First-principles data

[r²SCAN] ω-WB₂, Ga_B center (site 2 of 3), 1/32 substitution: DOS near EF (about ±0.4 eV) = 0.265 states/eV per atom
[HSE06+D3(BJ)] TaSnSSe3 (space group P3m1), Bi substituting for S, 1 in 4: DOS near EF (about ±0.4 eV) = 0.228 states/eV per atom
[HSEsol] La7RuPt4 (space group Cm), Au substituting for Pt (site 4 of 4), 1 in 12: DOS near EF (about ±0.4 eV) = 0.614 states/eV per atom
[r²SCAN] ScNiZn4 (space group Pmma), La substituting for Sc, 1 in 4: DOS near EF (about ±0.4 eV) = 0.480 states/eV per atom
[r²SCAN] AmOBr, two-dimensional structure (remark: doubtful): DOS near EF (about ±0.4 eV) = 0.821 states/eV per atom, spin polarization P close to the Fermi level = 100 %
[HISS] rhombohedral NbBe₃ (space group #166), Hf_Nb center (16-fold site), 1/12 substitution (remark: doubtful: the average over energy may be far from the value at the Fermi level itself, and can even change the other way): DOS near EF (about ±0.4 eV) = 0.201 states/eV per atom
[HSE] CaPdZn11 (space group P-1), neutral Zn vacancy (site 6 of 7), 26-atom cell: DOS near EF (about ±0.4 eV) = 0.282 states/eV per atom
[GGA-PBEsol] tetragonal Al₂Cu₂Ag (space group #127), neutral V_Cu center, 40-atom simulation cell: DOS near EF (about ±0.4 eV) = 0.267 states/eV per atom
[DFT-LDA] hexagonal SnNi₃: DOS near EF (about ±0.4 eV) = 0.826 states/eV per atom
[r²SCAN] tetragonal CoRh₂Sb, Ni_Co center, 1/8 substitution: DOS near EF (about ±0.4 eV) = 0.378 states/eV per atom, spin polarization P close to the Fermi level = -12.30 %, net spin magnetization integrated over the cell = 17.36 μB, highest spin magnetic moment among all atomic sites = 1.999 μB
[HSE] tetragonal NiRh₄Sr₂Sb₃ (space group #115): DOS near EF (about ±0.4 eV) = 0.543 states/eV per atom, spin polarization P close to the Fermi level = -6.64 %, highest spin magnetic moment among all atomic sites = 0.992 μB
[SG4] hexagonal AgLaMg (space group #189), Ni_Ag center (6-fold site), 1/9 substitution: DOS near EF (about ±0.4 eV) = 0.986 states/eV per atom
[HSE] rhombohedral NbHf₄CN₄ (space group #160), neutral V_Hf center (site 1 of 4), 30-atom simulation cell: DOS near EF (about ±0.4 eV) = 0.192 states/eV per atom
[vdW-DF3-opt1] orthorhombic BiGa₂Sr₅ (space group #69): DOS near EF (about ±0.4 eV) = 0.845 states/eV per atom
[HSE] monoclinic GaInFe₁₆ (space group #12): DOS near EF (about ±0.4 eV) = 0.383 states/eV per atom, spin polarization P close to the Fermi level = -43.97 %, highest spin magnetic moment among all atomic sites = 2.989 μB
[BEEF-vdW] monoclinic Sc₃La₃As₂S (space group #8): DOS near EF (about ±0.4 eV) = 1.180 states/eV per atom
[r²SCAN] monoclinic IrGe₂ (space group #12), neutral V_Ge center (site 3 of 3), 36-atom simulation cell: DOS near EF (about ±0.4 eV) = 0.377 states/eV per atom
[HISS] tetragonal W₂Ti₂N₃ (space group #139): DOS near EF (about ±0.4 eV) = 0.256 states/eV per atom
[DFT-LDA] full-Heusler AlMn₂Ti, neutral Mn_Ti center, 32-atom simulation cell (remark: doubtful: the run may have ended in a false, metastable or unconverged electronic or spin state): DOS near EF (about ±0.4 eV) = 0.970 states/eV per atom, spin polarization P close to the Fermi level = -51.91 %, net spin magnetization integrated over the cell = 22.86 μB, highest spin magnetic moment among all atomic sites = 1.599 μB
[HISS] trigonal NiPdGe (space group #157): DOS near EF (about ±0.4 eV) = 0.187 states/eV per atom
[GGA-PBEsol] monoclinic Pd₄Sc₅Ge₆ (space group #12), neutral Neᵢ center, 30-atom simulation cell: DOS near EF (about ±0.4 eV) = 0.339 states/eV per atom
[HSE] HfZr2Pt3Al3 (space group Amm2) (remark: doubtful: the cells may differ in a second way, such as a distortion that only some of them made, so their differences needn't come from the stated change): DOS near EF (about ±0.4 eV) = 0.494 states/eV per atom
[r²SCAN] monoclinic Pt₆Ge₃Si (space group #12), neutral V_Pt center (next to 3 Ge, 4 Pt and 2 Si), 30-atom simulation cell: DOS near EF (about ±0.4 eV) = 0.335 states/eV per atom
[GGA-PBEsol] cubic Ni₄RhTa (space group #216), neutral V_Rh center, 24-atom simulation cell: DOS near EF (about ±0.4 eV) = 1.107 states/eV per atom
[r2SCAN+rVV10+SOC] 4H-Ag (space group #194) (remark: doubtful): DOS near EF (about ±0.4 eV) = 0.279 states/eV per atom
[r²SCAN] hexagonal SnPt, Lu_Pt center, 1/16 substitution: DOS near EF (about ±0.4 eV) = 0.398 states/eV per atom
[HSE] monoclinic Au₃Sb₂ (space group #14), Cd_Au center (6-fold site), 1/18 substitution: DOS near EF (about ±0.4 eV) = 0.282 states/eV per atom
[HSE] Nb4SiC2 (space group Cmcm): DOS near EF (about ±0.4 eV) = 0.314 states/eV per atom
[mBEEF] monoclinic GaY₆Te₅ (space group #12), neutral V_Te center (site 2 of 3), 36-atom simulation cell: DOS near EF (about ±0.4 eV) = 0.453 states/eV per atom
[GGA-PBEsol] orthorhombic Al₃ZnAu₄Sr₂ (space group #21), Pt_Au center (site 1 of 3), 1/12 substitution: DOS near EF (about ±0.4 eV) = 0.482 states/eV per atom
[optB88-vdW] monoclinic Au₅PdCa₆ (space group #12): DOS near EF (about ±0.4 eV) = 0.573 states/eV per atom
[GGA-PBEsol] hexagonal Fe₂Yb (space group #194) (remark: doubtful): DOS near EF (about ±0.4 eV) = 3.502 states/eV per atom